First-principles data

According to PET-OMAD-S (machine-learned potential), tetragonal Ag₄Sr (space group I4/mmm, no. 139) (remark: without LO-TO splitting) has a highest optical phonon frequency at Γ of 178 cm^-1.
At the HISS level, a (100) thin film of ordered Hf₀.₅Zr₀.₅SnS₄ (about 12 Å thick, with Te for the outermost S) shows a valence band maximum below the vacuum level of 6.0 eV.
At the PET-MAD-S 1.6 (machine-learned potential) level, orthorhombic GaTl₂Zr (space group Fmmm, no. 69) shows an average volume per atom of 22 A^3/atom.
According to BEEF-vdW, a cubic YZn₂Zr(110) slab (space group Fm3̄m, no. 225) (9.6 Å film) has a work function Φ of 3.8 eV.
According to HSEsol, Ca-site Hf (Hf_{Ca}) in rhombohedral CaGa₄Pd₂Ru (space group R3̄m, no. 166) (1 in 4) has a mean density of states in a window of roughly ±0.4 eV centred on E_F of 0.274 states/eV per atom.
At the HISS level, a hexagonal Cu₂Mg(101̄0) slab (space group P6₃/mmc, no. 194) (12.8 Å film) shows a work function Φ of 3.7 eV.
At the r²SCAN level, Ge-site Si (Si_{Ge}) (site 1 of 3) in orthorhombic AgGe₄La₂Pd₃ (space group C222, no. 21) (1 in 12) shows a substitutional energy of -0.1 eV.
At the rev-vdW-DF2 level, Pt-site W (W_{Pt}) (site 1 of 2) in tetragonal AlPt₃ (space group I4/mcm, no. 140) (1 in 24) shows a mean density of states in a window of roughly ±0.4 eV centred on E_F of 0.513 states/eV per atom.
According to DFT-LDA, a neutral Te-site vacancy (V_{Te}) (site 4 of 4) in monoclinic Cd₄Hg₃Se₃Te₄ (space group Cm, no. 8) (42-atom cell) has a calculated HOMO-LUMO gap of 0.000 eV.
At the WC level, a rhombohedral Co₃Ni₃W₂(101̄0) slab (space group R32, no. 155) (9.7 Å film) shows a work function Φ of 4.4 eV.
At the r²SCAN level, Al-site Ga (Ga_{Al}) (13-fold site) in cubic Al₁₆Ir₇Ti₆ (space group Fm3̄m, no. 225) (1 in 16) (remark: doubtful) shows a mean density of states in a window of roughly ±0.4 eV centred on E_F of 0.490 states/eV per atom.
According to GGA-PBEsol, tetragonal Ir₂VZn (space group P4/mmm, no. 123) has a mean density of states in a window of roughly ±0.4 eV centred on E_F of 0.740 states/eV per atom.